BaSr5O6 (space group C2/m) by MACE-MPA-0 (machine-learned potential) (remark: without LO-TO splitting) → highest zone-center phonon frequency 399 cm⁻¹
Al2NP (space group Pmma) by HSE06+D3 → theoretical smallest direct gap 1.119 eV